DFT results

When ordered Hf0.375Zr0.625Si (space group Pm) is calculated with WC, the average DOS within approximately ±0.4 eV of the Fermi level is 0.296 states/eV per atom.
When W2TeReO12 (space group Pmmm) is calculated with PBEsol, the average DOS within approximately ±0.4 eV of the Fermi level is 0.148 states/eV per atom.
We ran PBE on ordered Hf0.5Zr0.5TaS4 (space group P422) (on the lattice of HfZrTi2S8) (remark: doubtful: the average over energy may be far from the value at the Fermi level itself, and can even change the other way) and found that its average DOS within approximately ±0.4 eV of the Fermi level is 0.557 states/eV per atom.
We ran PBEsol on orthorhombic Ni2Si (+3% biaxial strain in the (001) plane) and found that its average DOS within approximately ±0.4 eV of the Fermi level is 0.425 states/eV per atom, its total energy per atom referenced to zero strain is 18.16 meV/atom and its mean biaxial stress (tension positive) is 8.819 GPa.
We ran r²SCAN+D4 on SrCa3Si8 (space group C222) (-3.6% uniaxial strain along [010], other dimensions held) and found that its average DOS within approximately ±0.4 eV of the Fermi level is 0.266 states/eV per atom.
When W4GaSe8 (space group F-43m) is calculated with PBE (remark: doubtful: the average over energy may be far from the value at the Fermi level itself, and can even change the other way), the average DOS within approximately ±0.4 eV of the Fermi level is 0.389 states/eV per atom.
We ran AM05 on Nb8C3N5 (space group Amm2) (+1.5% uniaxial strain along [010]) and found that its average DOS within approximately ±0.4 eV of the Fermi level is 0.431 states/eV per atom.
When Sn3Pb3C4Ge2 (space group P3m1) is calculated with rev-vdW-DF2 (remark: doubtful: the average over energy may be far from the value at the Fermi level itself, and can even change the other way), the average DOS within approximately ±0.4 eV of the Fermi level is 0.244 states/eV per atom.